Calculated properties

Q: What does DFT (r2SCAN) give for Al₂CuMgPd₂Y₃ [Amm2]?
A: The a-axis length is 3.980 Å, the cell parameter along the b axis is 12.46 Å, the lattice constant c is 7.318 Å, the theoretical density is 5.686 g/cm³, the average nearest-neighbor distance is 2.737 Å and the shortest interatomic distance is 2.576 Å.

Q: What does r²SCAN+rVV10 give for Ag₂CCa₄N [Amm2]?
A: The electronic DOS in a window of about ±0.4 eV centered on the Fermi energy is 0.362 states/eV per atom.

Task: estimate the SevenNet-l3i5 (machine-learned potential) result for a neutral vacancy on the Nb sublattice (site 4 of 5) in Nb₉Ta₂ [C2/m] (33-atom cell, Nb-rich).
Answer: defect formation energy 2.7 eV

Task: estimate the PET-OMAD-S (machine-learned potential) result for a neutral Ir vacancy (next to 12 Ir) in RuIr3 [P4/mmm] (32-atom cell, Ir-rich).
Answer: defect formation energy 1.8 eV